Formula & System & Method & Remark & Result \\
\hline
ZrO$_2$ in space group Pca2₁ (No. 29) & (011) film, +1% biaxial strain, single domain, axis 1 = long axis, axis 3 ∥ P (fluorite reference) & r2SCAN+rVV10 & not checked against measurements & elastic constant C$_{11}$ 336 GPa; elastic constant C$_{22}$ 372 GPa; elastic constant C$_{33}$ 367 GPa; elastic constant C$_{23}$ 118 GPa; elastic constant C$_{13}$ 93 GPa; elastic constant C$_{12}$ 125 GPa \\
CH$_2$NH$_2$(a) → CH$_2$(a) + NH$_2$(a) on the nickel (111) surface & - & rev-vdW-DF2 & this method missed its lab check & forward barrier E$_a$,fwd, referenced to the adsorbed reactant 1.08 eV \\
Si$_3$N$_4$-on-silicon system with (111) substrate orientation & N atom (bonded to 1 H at 1.01 Å and 2 Si at 1.69 to 1.76 Å; 1.1 Å into the amorphous Si3N4 from the interface) in a stack & HSE06 hybrid DFT & one small model of the interface & ground-state IAO charge of N -1.00 e \\
La-doped wurtzite Al$_{0.75}$Sc$_{0.25}$N with La on 4.17% of cation sites & zero external stress, single Al$_{34}$Sc$_{12}$La$_2$N$_{48}$ SQS cell, lowest-lying free (unconstrained) switching path found, 48-f.u. cell & r2SCAN+rVV10 & - & transition-state cell volume normalised by the number of cation sites 23.63 Å^3; saddle-point c/a ratio 1.576; calculated bandgap energy (at the transition state) 3.2 eV \\
methylated a-SiO$_2$ (SiOCH model) with 2.8 Si-CH$_3$ and 1.4 OH per nm² & bis(ethylcyclopentadienyl)ruthenium adsorbed on a full inhibitor layer of pivalic acid (bound by tBuCOOH + OH* → C5H9O2* + H2O; 0.7 per nm²), slab cell with a surface area of 1.45 nm² & transition-state theory on r2SCAN+rVV10 & not checked against measurements; one patch of a glass that a learned potential made; the slab may have a lower form; with estimated vibrations & E$_a$(molecular desorption, 250 °C) in the Arrhenius rate law 0.63 eV; log10(A$_{des}$ / s⁻¹) for molecular desorption at 250 °C 18.2; lg(k$_{des}$/s⁻¹), molecular desorption, T = 150 °C 10.7; lg(k$_{des}$/s⁻¹), molecular desorption, T = 250 °C 12.2 \\
threefold-coordinated (sp²) amorphous BN & one Ne atom, at one supercell's bottleneck, ringed by 8 B and 8 N atoms and centred 2.15 Å from the nearest atom of the empty host, with a closest Ne–N contact of 2.33 Å & r2SCAN+rVV10 & not checked against measurements; the glass is a bond-switching model & permeation energy barrier ΔE$_{perm}$ (top of the easiest pathway through the glass, with the free gas as zero) 0.63 eV; diffusion energy barrier ΔE$_{diff}$ (top of the easiest pathway through the glass, with the lowest-energy site as zero) 0.77 eV; zero-point energy (ZPE) correction to the energy barrier for permeation 0.03 eV \\
CH$_3$C(CH$_2$)N(a) → CH$_3$C(CH)N(a) + H(a) on the Al-terminated (110) face of Al$_3$Ta & - & RPBE//rev-vdW-DF2 & not checked against measurements & Δ$_r$E for separately adsorbed species 0.39 eV \\
isolated Ar⁰–Hg⁰ atom pair & lowest state found, E(AB) − E(A) − E(B) & scalar-relativistic r2SCAN & not checked against measurements & E$_{int}$ at R = 0.3 Å 8342.2 eV; E$_{int}$ at R = 0.35 Å 5623.5 eV; E$_{int}$ at R = 0.4 Å 3901.9 eV; E$_{int}$ at R = 0.45 Å 2769.6 eV; E$_{int}$ at R = 0.5 Å 2016.0 eV; E$_{int}$ at R = 0.6 Å 1142.3 eV \\